formula & symmetry & system & functional & result \\
\hline
Na$_{13}$Ac$_{3}$C$_{2}$P$_{2}$ & P4/mmm & - & DFT-r2SCAN & ρ$_{calc}$ 2.58 g cm⁻³; E$_{hull}$ (compound itself excluded from the hull) 60 meV/atom; E$_{coh}$ 2.66 eV atom⁻¹; density of states at the Fermi level 0.43 per eV per atom \\
K$_{3}$SbTe$_{4}$ & I-43m & - & DFT-HSE06 & calculated minimum direct band gap 1.01 eV \\
NaSrAg$_{2}$As$_{2}$ & P-3m1 & - & DFT-r2SCAN & E$_{form}$ -0.58 eV atom⁻¹ \\
SrHSeBr & C2/m & - & the Bethe-Salpeter equation (on r2SCAN's bands) & total oscillator strength per unit volume of the lowest-energy bright exciton 0.11 per nm³; E(S$_{1}$) − E(T$_{1}$) 333.0 meV; lowest bright exciton oscillator strength for optimally polarised light 0.3 per nm³; E$_{b}$^BSE (lowest singlet exciton) 1.220 eV; energy of the first bright exciton relative to the lowest singlet exciton 413 meV \\
SrHgO2 & R-3m & temperature: 300, bands: hse06, carriers: holes, doping: 19 & AMSET (r2SCAN's bands fitted to HSE06's, with spin-orbit coupling) & p-type Seebeck coefficient S (10¹⁹ cm⁻³, 300 K, AMSET) 336 μV K⁻¹; AMSET power factor S²σ at optimal hole doping at 300 K 6.0 μW/(cm K²); maximum p-type thermoelectric figure of merit at 300 K (assumed κ$_{L}$) 0.15 \\
PbGe$_{2}$S$_{3}$ & P2$_{1}$/c & - & r2SCAN, of the electrons alone, at long wavelengths & birefringence 0.166; refractive index n 3.195 \\
RbMoB3O8 & P1 & - & DFT-r2SCAN & calculated E$_{g}$ 2.90 eV \\
Li$_{3}$NbO$_{4}$ & Cmcm & start: r²SCAN & G0W0@r2SCAN & lowest direct E$_{g}$^QP (G0W0 from r2SCAN) 5.16 eV; energy difference between the lowest direct and fundamental quasiparticle gaps (G₀W₀, r²SCAN starting point) 0.10 eV \\
CaCu$_{2}$H$_{4}$ & P4/mmm & - & DFT-r2SCAN & magnetic moment per atom 0.00 μB/atom \\
HgIBr & Cmc2$_{1}$ & - & r2SCAN+rVV10 & ρ$_{calc}$ 6.35 g cm⁻³; E$_{hull}$ (compound itself excluded from the hull) 7 meV/atom; E$_{coh}$ 1.66 eV atom⁻¹ \\
AsTeCl & P2$_{1}$/c & - & r2SCAN+D4 & ρ$_{calc}$ 4.80 g cm⁻³ \\
PbInI$_{5}$ & P4/n & - & r2SCAN+rVV10 & electron density-of-states effective mass 1.58 m0; electron effective mass in the lightest direction 0.79 m0; effective electron mass m$_{n}$* in the direction of largest mass 1.22 m0; splitting between the lowest and next conduction bands at the conduction band minimum 0.58 eV; density of states effective mass of holes m$_{dh}$ 3.14 m0; smallest principal effective mass of holes 0.15 m0 \\